Computed values

We ran DFT (r2SCAN) on NdP5 in P21/m and found that its mean Bader charge (Nd) is 1.80 e and its mean Bader charge (P) is -0.36 e.

We ran DFT (r2SCAN) on Sc10Sn3Sb3 in P-62m and found that its mean Bader charge (Sc) is 1.29 e, its mean Bader charge (Sn) is -2.22 e and its mean Bader charge (Sb) is -2.09 e.